First-principles data

## 1T-Se2Ti [P-3m1, No. 164], nanosheet, 1 layer thick
DFT (LDA) results
formation energy from the elements: -1.12 eV/atom